Task: estimate the r2SCAN+SOC result for a neutral Sc vacancy (3-fold site) in Sc3C2Sb (P63/mmc) (36-atom cell, from the pure elements) (remark: doubtful: it includes the strain energy of another functional's geometry).
Answer: E_f 6.23 eV

Task: estimate the DFT (PBEsol) result for Hf on the La site in La2IrIn8 (Cmmm, no. 65) (1 in 6).
Answer: density of states N(E) averaged over approximately E_F ± 0.4 eV 0.394 states/eV per atom